Calculations on BaIrSbO$_{6}$ (space group P312, #149) with vdW-DF-cx yield a largest local magnetic moment (spin contribution) of 1.092 μB.

Calculations on a slab cut parallel to the (100) plane of LaSnO (slab thickness of about 10 Å, indexed in the ordered cell, La atoms nearest the surface replaced with Gd) with PBEsol+U (remark: doubtful) yield a DOS near E$_{F}$ (about ±0.2 eV) of 0.222 states/eV per atom.

Calculations on K5AuCl4 (space group C2/m) with PET-OMat-S+D3(BJ) (machine-learned potential) yield a bulk modulus B of 17 GPa.

With HSEsol+SOC, we obtain for RbAgF$_{2}$ (space group R$\bar{3}$m, #166) a computed lowest direct bandgap of 5.241 eV and a harmonic mean of the directional hole effective masses of 4.136 m₀.

With PET-OMat-S (machine-learned potential), we obtain for a neutral zinc-site vacancy in BaZn$_{2}$Ga$_{6}$ (space group P4/mmm, #123) (36 atoms per supercell, pure elements as reference) a ΔE$_{f}$ of 0.72 eV.

Calculations on a neutral interstitial oxygen atom in Sc$_{3}$In$_{2}$GaN$_{6}$ (space group P$\bar{3}$m1, #164) (supercell size: 36 atoms) with r2SCAN+D3(BJ) yield a computed largest energy gap near the Fermi level of 0.745 eV and a computed energy gap between occupied and unoccupied states of 0.745 eV.

Calculations on a neutral S vacancy in a sheet of MnS2 (36-atom cell) with HISS yield a computed largest energy gap near the Fermi level of 0.546 eV, a computed energy gap between occupied and unoccupied states of 0.000 eV, a total spin moment m$_{s}$ of the cell of 38 μB and a largest local magnetic moment (spin contribution) of 3.878 μB.

With HSE06, we obtain for AuInSn (space group C2/m, #12) a computed band gap E$_{g}$ of 0.00 eV.

Calculations on TeSe$_{3}$O$_{8}$ (space group Pm, #6) with r2SCAN+D3(BJ) yield a harmonic mean of the directional hole effective masses of 1.837 m₀ and a median optical excitation energy of 7.073 eV.

With r2SCAN, we obtain for a ruthenium substitutional on rhodium in LuRh$_{2}$ Laves phase (1 in every 16 substituted) a substitution energy E$_{sub}$ of 0.67 eV.

With PBEsol, we obtain for TaVMnOs (space group I4/mmm) a volume per atom of 13.7 Å³ per atom.

Calculations on the (11-20) surface of BaLaTe2 (space group R-3m) (9.3 Å film) with r2SCAN yield a work function of 2.52 eV.

Calculations on a neutral O interstitial in AuAg14Bi (space group Amm2) (32-atom cell) with HSE06 yield a DOS near E$_{F}$ (about ±0.4 eV) of 0.245 states/eV per atom.

With PET-OMat-S (machine-learned potential), we obtain for CaFeNiAs2 (space group I-4m2) (remark: not the ground state) a G$_{H}$ of 40.00 GPa, a Hill Young's modulus E$_{H}$ of 100.9 GPa, a c$_{11}$ of 151.5 GPa, a c$_{12}$ of 20.93 GPa, a c$_{13}$ of 50.89 GPa and a c$_{33}$ of 91.98 GPa.

Calculations on the ScPdGa(10$\bar{1}$0) surface (space group P$\bar{6}$2m, #189) (6.3 Å thick) with r2SCAN yield a computed band gap E$_{g}$ of 0.00 eV.

With WC, we obtain for Li$_{3}$In$_{2}$ (space group R$\bar{3}$m, #166) a computed band gap E$_{g}$ of 0.00 eV.

With PBEsol+D3(BJ), we obtain for Ca$_{2}$SCl$_{2}$ (space group R$\bar{3}$m, #166) a computed band gap E$_{g}$ of 3.61 eV.

With PBEsol, we obtain for a lithium substitutional on silver in LaYAgZn (space group F$\bar{4}$3m, #216) (1 in every 8 substituted) a DOS near E$_{F}$ (about ±0.4 eV) of 1.018 states/eV per atom.

With HSE06, we obtain for a gallium substitutional on silicon in Ca$_{2}$GeSiN$_{4}$ (space group I$\bar{4}$, #82) (1 in every 4 substituted) (remark: doubtful: it includes the strain energy of another functional's geometry) a substitution energy E$_{sub}$ of 4.41 eV.

Calculations on the (11-20) surface of Ti2GaC (space group R-3m) (9.1 Å film) with MS1 (remark: doubtful: it includes the strain energy of another functional's geometry) yield a surface energy σ of 2.57 J m⁻².

With GAM, we obtain for MgFe2 (space group Fd-3m) a DOS near E$_{F}$ (about ±0.4 eV) of 0.961 states/eV per atom, a spin polarization near the Fermi level of -62.94 % and a largest local magnetic moment (spin contribution) of 2.725 μB.

Calculations on a neutral aluminum-site vacancy (site 3 of 3) in GaAl$_{5}$As$_{6}$ (space group Pmm2, #25) (supercell size: 24 atoms) with TPSS yield a computed largest energy gap near the Fermi level of 0.908 eV and a computed energy gap between occupied and unoccupied states of 0.000 eV.

Calculations on the RuIrCo$_{3}$(010) surface (space group Imm2, #44) (3.5 Å thick) with HSE06 (remark: doubtful: the cells may be in different spin or electronic states, so their differences needn't come from the stated change) yield a magnetization M of 1.50 Bohr magnetons per atom.

With SG4, we obtain for Mg$_{4}$Zr$_{4}$ZnCd (space group Cmmm, #65) a volume per atom of 20.8 Å³ per atom.